r2SCAN with HSE06 band edges run on Sr on GaSb(001) (remark: this method failed a lab check: a barrier's change between two contacts on one III–V crystal; this method failed a lab check: a barrier's change between two nitrides or other such compounds on Si or Ge) finished: n-type Schottky barrier height = -0.15 eV, p-type Schottky barrier height = 0.69 eV
r2SCAN+rVV10 with HSE06 band edges run on C-type Dy2O3(110) covered by CsCl-type TmTl(110) (remark: this method failed a lab check: a barrier's change between two metals on one substrate; 4f levels left out) finished: n-type Schottky barrier height = 0.60 eV, p-type Schottky barrier height = 4.89 eV
r2SCAN+rVV10 with HSE06 band edges run on 2D heterostructure WTe2/SnS (remark: this method failed a lab check: barrier for holes) finished: ΔEv (SnS relative to WTe2) = -0.306 eV
r2SCAN run on Ta3Ni on amorphous HfO2 (remark: a learned potential made the glass; this method failed a lab check: effective work function on HfO₂) finished: eWF = 3.848 eV